Calculated properties

clean (0001) facet of Ru, full inhibitor layer of (diethylamino)trimethylsilane (bound by SiMe3(NEt2) → SiC7H18N* + ½ H2), 1.57 nm² cell, 1.9 molecules per nm² by r2SCAN+rVV10 => E$_{vac}$ − E$_{F}$ 3.22 eV
pseudomorphic nickel on face-centred cubic cobalt (111), 2 monolayers by r2SCAN+rVV10 => E$_{vac}$ − E$_{F}$ 4.94 eV, shortest adlayer–Co(substrate) interatomic distance, first adlayer 2.46 Å, net atomic charge from Bader analysis, per first-layer atom -0.03 e, size of the outermost atomic layer's Hirshfeld spin moment, per atom 0.80 μB, top-layer ε$_{d}$ relative to E$_{F}$ -1.79 eV
I/Cu(111) with 9.1 I atoms nm⁻² adsorbed on the originally clean surface, 0.66 nm² cell by r2SCAN+rVV10 (remark: a rebuilt layer, which a real surface needn't reach; this method missed its lab check on level shifts) => φ 6.37 eV, work function change upon surface modification 1.42 eV
initially unpassivated NiAl(110) with nitrogen adsorbed to an areal density of 4.3 atoms/nm², 0.92 nm² cell by r2SCAN+rVV10 (remark: a rebuilt layer, which a real surface needn't reach; this method missed its lab check on level shifts) => φ 4.67 eV, work function change upon surface modification -0.20 eV
cobalt (P6$_{3}$/mmc, no. 194), self-supporting film (orientation (0001), thickness 0.99 nm), 5 atomic layers by r2SCAN on rescaled PBEsol geometries (remark: this method missed its lab check on elements' work functions) => electron work function 4.95 eV
RhSi (P213), free-standing 1.16 nm diameter [110] nanowire, 54 atoms per repeat, as Rh27Si27 by RPBE on rescaled r2SCAN geometries (remark: this method missed its lab check on elements' work functions) => electron work function 4.60 eV
rhodium metal (Fm$\bar{3}$m, no. 225), self-supporting film (orientation (111), thickness 1.1 nm), 5 atomic layers, with 8 N atoms/nm² adsorbed in an ordered layer on the top face by RPBE on rescaled r2SCAN geometries (remark: this method missed its lab check on elements' work functions) => electron work function W, mean of the top and bottom sides 5.42 eV
overlayer of OH on the Mo/N-terminated (001) surface of β-Mo$_{2}$N, 1.08 nm² cell by rev-vdW-DF2 => work function at a coverage of 16.7 per nm² 5.21 eV, average Bader charge per adsorbate at a coverage of 16.7 nm⁻² -0.53 e
single Fe atom on suspended single-layer 1T-TiS$_{2}$ with one V_S in the top face, where it lands from above, in a periodic sheet of 47 atoms by r2SCAN+rVV10 => work function of the face carrying the atom 5.47 eV
nickel (111) surface with adsorbed NO, 0.85 nm² cell by rev-vdW-DF2 => work function at a coverage of 1.2 per nm² 5.55 eV, average Bader charge per adsorbate at a coverage of 1.2 nm⁻² -0.53 e, work function at a coverage of 4.7 per nm² 6.05 eV, average Bader charge per adsorbate at a coverage of 4.7 nm⁻² -0.50 e, work function at a coverage of 7.1 per nm² 6.24 eV, average Bader charge per adsorbate at a coverage of 7.1 nm⁻² -0.48 e
TiSi (Pnma), free-standing 0.55 nm diameter [001] nanowire, 8 atoms per repeat, as Ti4Si4 by r2SCAN (remark: this method missed its lab check on elements' work functions; magnetic here, unlike the bulk, perhaps spuriously) => electron work function 4.07 eV
F adlayer on the mixed Al/Rh-terminated RhAl(110) surface, 1.01 nm² cell by rev-vdW-DF2 (remark: the surface itself rearranges) => work function at a coverage of 9.9 per nm² 6.37 eV, average Bader charge per adsorbate at a coverage of 9.9 nm⁻² -0.87 e
an adlayer of CH3C on Si-terminated ZrSi2(021) (axes c < a < b), 0.92 nm² cell by rev-vdW-DF2 (remark: the surface itself rearranges) => work function at a coverage of 8.7 per nm² 3.66 eV, average Bader charge per adsorbate at a coverage of 8.7 nm⁻² -1.65 e, work function at a coverage of 9.8 per nm² 3.52 eV, average Bader charge per adsorbate at a coverage of 9.8 nm⁻² -1.66 e
platinum (Fm$\bar{3}$m, no. 225), suspended 0.98 nm diameter [110]-oriented nanowire, 14 atoms per repeat by r2SCAN on rescaled PBEsol geometries (remark: this method missed its lab check on elements' work functions) => electron work function 5.54 eV
adlayer of atomic H on Al/Cu-terminated θ-CuAl2(101), 1.41 nm² cell by rev-vdW-DF2 => work function at a coverage of 0.7 per nm² 4.59 eV, average Bader charge per adsorbate at a coverage of 0.7 nm⁻² -0.59 e, work function at a coverage of 4.3 per nm² 4.51 eV, average Bader charge per adsorbate at a coverage of 4.3 nm⁻² -0.59 e, work function at a coverage of 6.4 per nm² 4.44 eV, average Bader charge per adsorbate at a coverage of 6.4 nm⁻² -0.59 e
initially bare Al(100), after adsorbing 18.9 O per nm², 1.27 nm² cell by r2SCAN+rVV10 (remark: a rebuilt layer, which a real surface needn't reach; this method missed its lab check on level shifts) => φ 3.54 eV, work function change upon surface modification -0.88 eV
(100)-oriented iridium with a clean surface, 1.18 nm² cell by rev-vdW-DF2//r2SCAN+rVV10 => φ 5.80 eV
pseudomorphic Ru film on Ir(111), 2 monolayers by r2SCAN+rVV10 => E$_{vac}$ − E$_{F}$ 5.14 eV, shortest adlayer–Ir(substrate) interatomic distance, first adlayer 2.68 Å, net atomic charge from Bader analysis, per first-layer atom 0.17 e, size of the outermost atomic layer's Hirshfeld spin moment, per atom 0.00 μB, top-layer ε$_{d}$ relative to E$_{F}$ -1.65 eV
an adlayer of MoCp on Mo(111), 1.55 nm² cell by rev-vdW-DF2 => work function at a coverage of 2.6 per nm² 3.64 eV, average Bader charge per adsorbate at a coverage of 2.6 nm⁻² -0.34 e, work function at a coverage of 3.2 per nm² 3.64 eV, average Bader charge per adsorbate at a coverage of 3.2 nm⁻² -0.30 e, work function at a coverage of 3.9 per nm² 3.76 eV, average Bader charge per adsorbate at a coverage of 3.9 nm⁻² -0.32 e
OH* adlayer on Sc–Si-terminated ScSi(010) (axis lengths c < a < b), 1.16 nm² cell by rev-vdW-DF2 => work function at a coverage of 0.9 per nm² 3.04 eV, average Bader charge per adsorbate at a coverage of 0.9 nm⁻² -0.75 e, work function at a coverage of 3.4 per nm² 3.28 eV, average Bader charge per adsorbate at a coverage of 3.4 nm⁻² -0.74 e
pseudomorphic Hf on bare TiC(100), 2 monolayers by r2SCAN+rVV10 => E$_{vac}$ − E$_{F}$ 4.27 eV, shortest adlayer–C(substrate) interatomic distance, first adlayer 2.28 Å, size of the outermost atomic layer's Hirshfeld spin moment, per atom 0.55 μB, top-layer ε$_{d}$ relative to E$_{F}$ 1.74 eV
osmium (P6$_{3}$/mmc, no. 194), suspended 1.16 nm diameter [10$\bar{1}$0]-oriented nanowire, 36 atoms per repeat by PBEsol on rescaled r2SCAN geometries (remark: this method missed its lab check on elements' work functions) => electron work function 4.87 eV
NO* on Ru/Si-terminated RuSi(110) (CsCl-type), 0.97 nm² cell by rev-vdW-DF2 (remark: at best metastable in rev-vdW-DF2; lies above a mixture of thinner and denser layers in rev-vdW-DF2) => work function at a coverage of 13.4 per nm² 6.52 eV, average Bader charge per adsorbate at a coverage of 13.4 nm⁻² -0.76 e, work function at a coverage of 14.4 per nm² 6.40 eV, average Bader charge per adsorbate at a coverage of 14.4 nm⁻² -0.68 e
Ag adatom on free-standing graphene with a hexavacancy (one six-membered ring missing) whose 6 rim atoms are replaced by O, where it lands, in a periodic sheet of 66 atoms by r2SCAN+rVV10 => work function of the face carrying the atom 3.80 eV
CoAl (Pm-3m), free-standing 0.42 nm thick (100) film, 3 atomic layers, both faces Al-terminated by r2SCAN on rescaled PBEsol geometries (remark: this method missed its lab check on elements' work functions) => electron work function 3.69 eV
atomic O adlayer on Si-terminated C54-TiSi$_{2}$(111), 1.36 nm² cell by rev-vdW-DF2 (remark: the surface itself rearranges; may be far too high, as forms that rebuild the surface were set aside) => work function at a coverage of 17.6 per nm² 5.03 eV, average Bader charge per adsorbate at a coverage of 17.6 nm⁻² -1.57 e
(110) facet of RuAl, Al/Ru-terminated, with adsorbed CHC, 1.01 nm² cell by rev-vdW-DF2 => work function at a coverage of 3.9 per nm² 4.75 eV, average Bader charge per adsorbate at a coverage of 3.9 nm⁻² -1.46 e, work function at a coverage of 4.9 per nm² 4.58 eV, average Bader charge per adsorbate at a coverage of 4.9 nm⁻² -1.23 e, work function at a coverage of 5.9 per nm² 4.38 eV, average Bader charge per adsorbate at a coverage of 5.9 nm⁻² -1.06 e
cobalt monosilicide (P2$_{1}$3, no. 198), suspended 0.75 nm diameter [111]-oriented nanowire, 32 atoms per repeat, as Co16Si16 by r2SCAN (remark: this method missed its lab check on elements' work functions; partly reconstructed from the ideal cut; magnetic here, unlike the bulk, perhaps spuriously; counted from a Fermi level inside its gap) => electron work function 4.50 eV
F adlayer on the mixed Co/Si-terminated CoSi$_{2}$(110) surface, 1.21 nm² cell by rev-vdW-DF2 (remark: lies above a mixture of thinner and denser layers in rev-vdW-DF2) => work function at a coverage of 4.9 per nm² 5.92 eV, average Bader charge per adsorbate at a coverage of 4.9 nm⁻² -0.85 e
pseudomorphic Ir film on Mo(100), 1 monolayer by r2SCAN+rVV10 (remark: the slab's magnetism may be an artefact) => E$_{vac}$ − E$_{F}$ 5.17 eV, shortest adlayer–Mo(substrate) interatomic distance, first adlayer 2.54 Å, net atomic charge from Bader analysis, per first-layer atom -0.81 e, size of the outermost atomic layer's Hirshfeld spin moment, per atom 0.03 μB, top-layer ε$_{d}$ relative to E$_{F}$ -2.34 eV
adlayer of OH on Si-terminated IrSi(011) (axes b < a < c), 1.57 nm² cell by rev-vdW-DF2 (remark: the surface itself rearranges; at best metastable in rev-vdW-DF2; lies above a mixture of thinner and denser layers in rev-vdW-DF2; may be far too high, as forms that rebuild the surface were set aside) => work function at a coverage of 7.6 per nm² 5.19 eV, average Bader charge per adsorbate at a coverage of 7.6 nm⁻² -0.77 e
tungsten (Im$\bar{3}$m, no. 229), self-supporting film (orientation (100), thickness 0.48 nm), 3 atomic layers by r2SCAN (remark: this method missed its lab check on elements' work functions; magnetic here, unlike the bulk, perhaps spuriously) => electron work function 4.07 eV